Computed values

Q: What does r2SCAN with HSE06 band edges give for interstitial Ta in zinc-blende AlAs [F-43m] (remark: a lower state may be missing)?
A: The E_ZPL (hole capture, initial charge +1) is 1.12 eV, the Franck-Condon shift dFC for capture of a hole by a center of charge +1 is 0.22 eV, the mean phonon energy Eph for capture of a hole by the +1 charge state is 38 meV, the Huang–Rhys factor S (lower bound, hole capture, q = +1) is 5.8, the classical barrier for nonradiative hole capture in charge state +1 is 0.92 eV and the photoluminescence linewidth at room temperature for recombination of a valence-band hole with the defect in charge state +1 is 0.27 eV.